| formula | system | theory | remark | mean H-Ge ICOHP for added hydrogen bonded to 1 Ge [eV] | ICOBI-derived mean bond order of H–Ge bonds formed by added H having 1 Ge in the first coordination shell |
|---|---|---|---|---|---|
| initially bare Ge(100), with buckled dimers (p(2×2)), after adsorbing 0.8 HBr per nm² | 1.28 nm² cell | r2SCAN+rVV10 | from a provisional projection | -6.05 | 0.93 |